In5Ir2Mg4 (P2/m)
functional: DFT (r2SCAN)
ε_2^inter(3 eV): 12
ε_2^inter(5 eV): 3.9

CaCu2SrZn2 (P-3m1)
functional: DFT (r2SCAN)
ε_2^inter(0.5 eV): 62
ε_2^inter(0.75 eV): 22
ε_2^inter(1 eV): 11
ε_2^inter(1.25 eV): 17
ε_2^inter(1.5 eV): 21
ε_2^inter(2 eV): 7.6

La4AgSiN (Cmcm)
functional: DFT (r2SCAN)
ε_2^inter(3 eV): 10
ε_2^inter(5 eV): 5.8

NiRh2Si (Fm-3m)
functional: DFT (r2SCAN)
ε_2^inter(0.5 eV): 57
ε_2^inter(0.75 eV): 39
ε_2^inter(1 eV): 41
ε_2^inter(1.25 eV): 36
ε_2^inter(1.5 eV): 30
ε_2^inter(2 eV): 25

CrNi6Zn (P4/mmm)
functional: DFT (r2SCAN)
ε_2^inter(0.5 eV): 60
ε_2^inter(0.75 eV): 69
ε_2^inter(1 eV): 73
ε_2^inter(1.25 eV): 54
ε_2^inter(1.5 eV): 51
ε_2^inter(2 eV): 32

IrSc3Zn (Cmcm)
functional: DFT (r2SCAN)
ε_2^inter(3 eV): 8.6
ε_2^inter(5 eV): 11

PPd8Sr2 (Amm2)
functional: DFT (r2SCAN)
ε_2^inter(3 eV): 9.5
ε_2^inter(5 eV): 4.6

NdRuAsO (P4/nmm)
functional: DFT (r2SCAN)
ε_2^inter(0.5 eV): 2.0
ε_2^inter(0.75 eV): 4.5
ε_2^inter(1 eV): 4.4
ε_2^inter(1.25 eV): 4.6
ε_2^inter(1.5 eV): 4.1
ε_2^inter(2 eV): 16

Bi3N2Sr7 (Cmmm)
functional: r²SCAN+rVV10
ε_2^inter(3 eV): 8.8
ε_2^inter(5 eV): 6.6

BaNi2P3 (Cmcm)
functional: DFT (r2SCAN)
ε_2^inter(0.5 eV): 21
ε_2^inter(0.75 eV): 22
ε_2^inter(1 eV): 25
ε_2^inter(1.25 eV): 16
ε_2^inter(1.5 eV): 18
ε_2^inter(2 eV): 15

PdRh6Ti5 (Immm)
functional: DFT (r2SCAN)
ε_2^inter(0.5 eV): 60
ε_2^inter(0.75 eV): 42
ε_2^inter(1 eV): 34
ε_2^inter(1.25 eV): 34
ε_2^inter(1.5 eV): 33
ε_2^inter(2 eV): 24

MgNi3Al9 (C2/m)
functional: DFT (r2SCAN)
ε_2^inter(0.5 eV): 111
ε_2^inter(0.75 eV): 85
ε_2^inter(1 eV): 60
ε_2^inter(1.25 eV): 54
ε_2^inter(1.5 eV): 41
ε_2^inter(2 eV): 31

Ga8Ir2Rh (C2/m)
functional: DFT (r2SCAN)
ε_2^inter(0.5 eV): 51
ε_2^inter(0.75 eV): 44
ε_2^inter(1 eV): 38
ε_2^inter(1.25 eV): 26
ε_2^inter(1.5 eV): 24
ε_2^inter(2 eV): 19

AgGe3Ir4La2 (P-4m2)
functional: DFT (r2SCAN)
ε_2^inter(3 eV): 15
ε_2^inter(5 eV): 8.3

GeRh4Zn3 (R-3m)
functional: DFT (r2SCAN)
ε_2^inter(0.5 eV): 24
ε_2^inter(0.75 eV): 15
ε_2^inter(1 eV): 15
ε_2^inter(1.25 eV): 16
ε_2^inter(1.5 eV): 17
ε_2^inter(2 eV): 17

InPd6Sb (P4/mmm)
functional: DFT (r2SCAN)
ε_2^inter(3 eV): 11
ε_2^inter(5 eV): 5.9

ScHfSi4 (Amm2)
functional: DFT (r2SCAN)
ε_2^inter(3 eV): 17
ε_2^inter(5 eV): 13

PdRh2Se4 (C2/m)
functional: DFT (r2SCAN)
ε_2^inter(3 eV): 11
ε_2^inter(5 eV): 6.0

Au2P4Sr3Zn2 (P-3m1)
functional: DFT (r2SCAN)
ε_2^inter(0.5 eV): 10
ε_2^inter(0.75 eV): 5.8
ε_2^inter(1 eV): 3.5
ε_2^inter(1.25 eV): 3.0
ε_2^inter(1.5 eV): 2.7
ε_2^inter(2 eV): 4.6

AlIn4La5 (P4/mmm)
functional: DFT (r2SCAN)
ε_2^inter(3 eV): 9.5
ε_2^inter(5 eV): 5.3

GaMoNi (Imma)
functional: DFT (r2SCAN)
ε_2^inter(3 eV): 16
ε_2^inter(5 eV): 8.0

IrMg5Rh4 (P4/mmm)
functional: DFT (r2SCAN)
ε_2^inter(3 eV): 8.5
ε_2^inter(5 eV): 5.8

AgBaMgPt (R3m)
functional: DFT (r2SCAN)
ε_2^inter(3 eV): 9.5
ε_2^inter(5 eV): 3.5

Sc2AuZn (Fm-3m)
functional: DFT (r2SCAN)
ε_2^inter(3 eV): 9.7
ε_2^inter(5 eV): 7.0